Calculations on the tantalum–scandium complex (Ta_Hf–Sc_Hf) in monoclinic HfO₂ (P2₁/c) (q = 0) with r²SCAN yield a Bader charge of one O atom 1.2 Å from the defect center of -1.26 e, a Bader charge of one O atom 1.3 Å from the defect center of -1.24 e, a Bader charge of one O atom 2.4 Å from the defect center of -1.25 e, a Bader charge of one O atom 2.5 Å from the defect center of -1.29 e, a Bader charge of one O atom 2.6 Å from the defect center of -1.34 e and a Bader charge of one O atom 2.7 Å from the defect center of -1.34 e.
Calculations on a surface O atom (bonded to 2 Zr, and to C of the adsorbate; 0.1 Å above the adsorbate-free surface's top heavy atom) beside intact adsorbed W(CO)6 on bare (-111) surface of monoclinic ZrO₂ (at a coverage of 0.75/nm²) with r2SCAN on r2SCAN+rVV10 geometries yield a ground-state q_Bader(O) of -1.31 e and an atoms-in-molecules (AIM) charge on O with the core vacancy present and its charge counted of -0.79 e.
With r2SCAN on r2SCAN+rVV10 geometries, we obtain for a surface O atom (bonded to 3 La, and to Al of the adsorbate; 0.7 Å below the adsorbate-free surface's top heavy atom) beside the adsorbed product of the step O-AlMe(OiPr)* + H2O → O-Al(OH)(OiPr)* + CH4 (earlier: AlMe2(OiPr) monomer binds at O-H and loses Me as CH4) on hexagonal La₂O₃(0001) hydroxylated to 10.0 OH groups/nm² (at a coverage of 0.83/nm²) (remark: one of several forms of this termination; the surface is metastable, as it has a lower form; the product may have lower forms) a ground-state q_Bader(O) of -1.52 e.